Computed values

- InGaZnO₄ (amorphous, low density, 5.24 g/cm³), H atom (of a hydroxyl; nearest O at 0.981 and 1.69 Å; its O has Ga at 2.02 Å (which has 5 O), In at 2.06 Å (5 O)) at interstitial H (charge +1; as a hydroxyl; nearest metals Ga at 2.5 Å, Ga at 2.6 Å, Zn at 2.6 Å, In at 2.7 Å and Ga at 2.9 Å): HSE06 on r²SCAN geometries (remark: such values missed their lab check, which had only other elements; a learned potential made the glass) quadrupolar coupling C_Q(²H) 0.234 MHz, η (EFG) 0.09